DFT results

Calculations on Ca3Au3BiAs2 [P-62m, hexagonal] with DFT (r2SCAN) yield a density of 8.65 g/cm³, an energy above competing phases of 64 meV/atom, a cohesive energy of 3.60 eV/atom and a states at Fermi level of 0.18 per eV per atom.
Calculations on LiPaN2 [R-3m, rhombohedral] with HSE06, on the structure from optB86b-vdW yield an electronic permittivity in HSE06 of 7.44.
With r2SCAN+rVV10, we obtain for LiAlSb [P-3m1, trigonal] a magnetic moment of 0.00 μB per atom.
With DD-RSH-CAM with spin-orbit coupling, we obtain for wurtzite zinc oxide a computed excess of the least direct gap over the band gap by DD-RSH-CAM of 0.00 eV.